formula; system; method; remark; result
a free-standing (111) film of 8 cation layers cut from polar orthorhombic (Pca21) ZrO2; polar axis c, with 1 × (OH⁻ added on the positive face and H⁺ added on the negative face) per 46 Å² cell; LDA on r2SCAN+rVV10 geometries; not checked against measurements; "surface energy σ (mean of both faces, relative to the crystal and free H2O at 0 K) 1.10 J/m2; energy with respect to the bulk monoclinic (P21/c) phase and isolated H₂O at 0 K 236.0 meV per cation; parent-crystal ΔE vs. bulk monoclinic (P21/c) 40.1 meV per cation; E_ads per charge pair put on the faces of the bare film by taking up H₂O (negative if favourable) -3.025 eV"
vacuum-separated HfO₂ (112) slab containing 8 cation planes and constructed from the tetragonal structure (space group P42/nmc); indexed on a 3.6 × 3.6 × 5.2 Å cell, with 3 × (O added as a peroxide) on each face per 36 Å² cell; one-shot HSE06 on r2SCAN+rVV10 orbitals and geometries; "not checked against measurements; it may have no barrier to the lower form; only metastable"; "surface energy σ (mean of both faces, relative to the crystal and free O2 at 0 K) 2.28 J/m2; energy with respect to the bulk monoclinic (P21/c) phase and isolated O₂ at 0 K 802.5 meV per cation; ΔE_rxn for bare film + O₂ → surface peroxide, per O added (negative if exothermic) 0.445 eV; Δ(E_vac − E_VBM) relative to the bare film (bulk VBM, mean of the two faces) 2.44 eV"
slab model of the monoclinic Hf₀.₅Zr₀.₅O₂ (1̄11) surface (P21/c, free-standing, 5 cation layers); Hf and Zr in alternate planes, with 4 H2O taken up on each face per 44 Å² cell; r2SCAN on r2SCAN+rVV10 geometries; the same calculation in r2SCAN+rVV10 missed its lab check; "surface energy σ (mean of both faces, relative to the crystal and free H2O at 0 K) -0.42 J/m2; E_ads per H₂O on the clean slab (negative if exothermic) -1.112 eV"
freestanding (101)-oriented rutile TiO₂ (P42/mnm) film 6 cation layers thick; at +2% biaxial strain, bare; r2SCAN on r2SCAN+rVV10 geometries; not checked against measurements; "surface energy σ (mean of both faces, relative to the equally strained crystal) 1.18 J/m2; unsigned vacuum potential jump ΔV_vac between opposite faces 0.01 eV"